1. W5Mo7 [P2/m], neutral Mo vacancy (site 2 of 4), 24-atom cell, W-rich: PBEsol formation enthalpy 3.26 eV
2. Ge2Si [I41/amd], (101) surface, 3.9 Å film, hydrogen-capped: LDA valence band maximum below the vacuum level 5.04 eV
3. Ti2Ru3Ni2Al3 [C2/m]: MACE-MPA-0 (machine-learned potential) E<sub>f</sub> -0.69 eV atom⁻¹
4. Bi1 C2 Zn1 Zr4 [P-6m2, #187], neutral zirconium-on-bismuth antisite (ZrBi), 32 atoms/cell: r2SCAN+D3(BJ)-ATM mean density of states in a window of roughly ±0.4 eV centred on E<sub>F</sub> 0.620 states/eV per atom
5. Pt2 Si1 Sr1 [P6<sub>2</sub>22, #180]: HSE06 (remark: doubtful: it includes the strain energy of another functional's geometry) E<sub>f</sub> -1.08 eV atom⁻¹
6. Ba1 Bi1 Cu1 Te3 [P-1, #2]: HSE06 calculated max. energy gap near E<sub>F</sub> 1.179 eV, calculated E<sub>LUMO</sub> − E<sub>HOMO</sub> 1.179 eV
7. indium monoantimonide-IV [Cmcm, #63], germanium-on-antimony substitution (GeSb) (6-fold site), 1/12 substitution: PBEsol (remark: doubtful) mean density of states in a window of roughly ±0.4 eV centred on E<sub>F</sub> 0.378 states/eV per atom
8. Mo5 Nb1 Pt2 [P-4m2, #115]: HSE06 mean density of states in a window of roughly ±0.4 eV centred on E<sub>F</sub> 0.719 states/eV per atom
9. Rb2CdSbH [P21/m], (010) surface, 9.4 Å film: HSE06 electron affinity (EA) 1.58 eV
10. MgSnCoF6 [P312]: HSE06 magnetic moment per atom 0.33 μB per atom
11. As2 Ga6 P1 Sb3 [C2, #5]: HSE06 calculated band gap E<sub>g</sub> 0.67 eV
12. Te4 Zr5 [I4/m, #87]: SCAN+rVV10 (remark: doubtful: it includes the strain energy of another functional's geometry) E<sub>f</sub> -0.94 eV atom⁻¹
13. Ga4 Nb1 O16 P2 V1 [I-4, #82]: SG4 mixing energy relative to Ga<sub>2</sub>VPO<sub>8</sub> and Ga<sub>2</sub>NbPO<sub>8</sub> in the P-4 structure -0.129 meV/atom
14. Mg1 Ni8 Zr3 [Cm, #8], neutral vacant zirconium site (VZr) (next to 3 Mg, 12 Ni and 1 Zr), 36-atom supercell, referenced to the pure elements: PET-OMat-S (machine-learned potential) formation enthalpy 1.87 eV
15. Sc5HfN4 [C2/m], (100) surface, 20.2 Å film: PBEsol work function φ 2.77 eV
16. CoGaSn [F-43m], Cu substituting for Ga, 1 in 8: LDA mean density of states in a window of roughly ±0.4 eV centred on E<sub>F</sub> 0.664 states/eV per atom